At the PBEsol level, Sr2NaAsCl2 (space group No. 187) (remark: doubtful: the cell is unstable against strain in DFT) shows an elastic stiffness coefficient c11 of 51.16 GPa, an elastic stiffness coefficient c12 of 23.60 GPa, an elastic stiffness coefficient c13 of 9.11 GPa, an elastic stiffness coefficient c33 of 62.42 GPa and an elastic stiffness coefficient c44 of -7.23 GPa.
At the PBE+D3 level, chalcopyrite InLiSe2 (space group No. 122) shows an E_form of -0.93 eV atom⁻¹.
At the HSE06@PBE level, a freestanding sheet of Zn2NBr (in-plane strain: +1%, biaxial) shows a calculated min. direct gap of 1.785 eV.
At the PBEsol level, ordered AlP0.4As0.4Sb0.2 (space group No. 8) (lattice parameters set to Ga5P2As2Sb values) shows a mean NN distance of 2.420 Å and an average nearest-neighbor distance at the 4-coordinate Al site of 2.456 Å.